Simulation summary

Within r2SCAN, a Ga atom (bonded to 5 O; to 4 O without the defect; 2.41 Å from the defect) at interstitial H (charge +1; as a hydroxyl; nearest metals Ga at 2.4 Å, In at 2.6 Å, Ga at 2.8 Å, Ga at 2.9 Å and Zn at 3.0 Å) in amorphous form of InGaZnO₄ (remark: not checked against measurements; a learned potential made the glass; includes a lasting rearrangement of the glass; without the cell's charged background, about 0.2 eV higher per unit of positive charge; with the core hole its sign may differ) is found to have an initial-state Ga 1s core-level binding energy shift relative to the Ga average in the defect-free film of 0.28 eV and an initial-state chemical shift of the Ga 1s XPS binding energy from the same atom's defect-free value of -0.04 eV.